Computed values

1. YHfCu₄ (space group P4/mmm): DFT-PBEsol (remark: without LO-TO splitting) highest optical phonon frequency at Γ 205 cm-1